First-principles data

Formula  System  Method  Remark  Result
Cu substituting for Al at the Σ3 (111)[1-10] symmetric tilt grain boundary in NiAl with the CsCl structure  one solute atom per 0.57 nm²  r2SCAN  not checked against measurements  impurity segregation energy at the most favourable site with respect to a substitutional lattice site in bulk NiAl (negative = exothermic) -0.01 eV
Ti replacing Ni at the coincidence interface of NiAl(110) with O-terminated α-quartz SiO2(0001)  substituting on the most compressed Ni site, one solute atom per 1.74 nm², matched at 15:8 surface cells, rotated by 30°, SiO2 strained by 2.9% and 0.8%  r2SCAN  not checked against measurements; an idealized interface, with no sites tried inside the SiO2; the partner has distorted  solute binding energy relative to a substitutional site in bulk NiAl, negative if bound -1.26 eV